r2SCAN meta-GGA gives Ba2PdPtS12 (P-1) an orientationally averaged effective hole mass (harmonic average) of 1.109 m0 and a mixing enthalpy with respect to P-1 BaPtS6 and P-1 BaPdS6 of 0.419 meV/atom.

r2SCAN meta-GGA gives the (010) surface of Nb3V5 (Cmmm) (11.1 Å film) a surface energy γ of 2.45 J m-2.

HSE06 hybrid DFT predicts that the (100) RbCsH2Cl4 surface (I422) (film thickness 10.7 Å) has a surface energy γ of 0.08 J m-2.

r2SCAN+SOC gives neutral Nb_As in Nb2TiAs (P1) (relative to the pure elements, supercell of 32 atoms) (remark: doubtful: it includes the strain energy of another functional's geometry) an energy of formation of 3.86 eV.

r2SCAN meta-GGA gives a thin (11-20)-oriented layer of SrBaF2 (approximately 9 Å thick, indexed in the unit cell of the ordered structure) a D(E) averaged from about 0.2 eV below to about 0.2 eV above EF of 0.316 states/eV per atom.

r2SCAN meta-GGA gives Nb4Mo3Ir (Pmmm) a unit-cell edge length a of 3.222 Å, a b-axis lattice constant of 4.546 Å, a lattice constant c of 9.041 Å, a ρ of 10.68 g cm⁻³, an average nearest-neighbor distance ⟨dNN⟩ of 2.758 Å and an avg. distance from Ir to its 8 NNs of 2.788 Å.

BEEF-vdW predicts that neutral Zn_S (next to 3 Al and 1 Zn) in Al5ZnS8 (I-4m2) (calculated in a cell of 28 atoms) has a D(E) averaged from about 0.4 eV below to about 0.4 eV above EF of 0.187 states/eV per atom.

r2SCAN meta-GGA gives a neutral As-on-Ga antisite (site 1 of 4) in Ga4Al4AsSb7 (P1) (32-atom cell) a calculated largest energy gap near the Fermi level of 0.389 eV and a calculated HOMO-LUMO energy gap ΔEHL of 0.389 eV.